DFT results

hybrid DFT (HSE06) gives tetragonal TaCrN2 (P4/mmm, no. 123) a largest atomic spin magnetic moment of 2.939 Bohr magnetons.
LDA (VWN) gives EuZnTe2 (R-3m) a magnetic moment of 1.73 μB/atom.